Calculated properties

Compound, Symmetry, Case, Theory, Remark, Result
Na2CaP2O7, P-1, "neutral vacancy on the phosphorus sublattice (VP) (site 1 of 2), periodic cell with 48 atoms", SOGGA, -, net μ_spin per cell 5 Bohr magnetons; largest on-site spin moment 1.269 Bohr magnetons
cubic BAs, F-43m, "Co substituting for B, 1 in 27", r2SCAN, -, net μ_spin per cell 2 Bohr magnetons; largest on-site spin moment 1.534 Bohr magnetons
alpha-Ga2O3, -, "hafnium on the gallium site (HfGa), 25% Hf doping", LDA, doubtful, net μ_spin per cell 0.129 Bohr magnetons; largest on-site spin moment 0.039 Bohr magnetons
Ca2TeCl2, P-3m1, "Sb substituting for Te, 1 in 6", rVV10, "doubtful: the moment doesn't fit the electron count, so bands are partly filled on this k-mesh", net μ_spin per cell 0.556 Bohr magnetons; largest on-site spin moment 0.123 Bohr magnetons
Cu2MnZrS4, Fmm2, "Fe substituting for Mn, 1 in 4", DD-r2SCANH, -, net μ_spin per cell 1 Bohr magnetons; largest on-site spin moment 4.225 Bohr magnetons
CaSeO3, P21/c, "hydrogen on the oxygen site (HO) (site 2 of 3), site fraction 1/24", PBEsol, -, net μ_spin per cell 1 Bohr magnetons; largest on-site spin moment 0.212 Bohr magnetons
Fr2MgH4, I4/mmm, "neutral hydrogen interstitial (H_i), periodic cell with 35 atoms", PBEsol, -, net μ_spin per cell 1 Bohr magnetons
RbKMgCl4, I4mm, "antimony on the magnesium site (SbMg), site fraction 1/5", r2SCAN, -, net μ_spin per cell 1 Bohr magnetons; largest on-site spin moment 0.390 Bohr magnetons
SrMoF6, P312, "neutral Li interstitial, 24-atom cell", r2SCAN, -, net μ_spin per cell 7 Bohr magnetons; largest on-site spin moment 1.488 Bohr magnetons
tetragonal SiS2, -, "iron on the silicon site (FeSi), site fraction 1/8", PBEsol, -, net μ_spin per cell 4 Bohr magnetons; largest on-site spin moment 2.751 Bohr magnetons
RhCoNiAl3, P3m1, "indium on the aluminum site (InAl) (next to 6 Al, 3 Co, 2 Ni and 3 Rh), 16.7% In doping", LDA, doubtful, net μ_spin per cell 0.618 Bohr magnetons
Mn2CoAl, F-43m, "ruthenium on the cobalt site (RuCo), site fraction 1/8", r2SCAN, -, net μ_spin per cell 63 Bohr magnetons; largest on-site spin moment 3.681 Bohr magnetons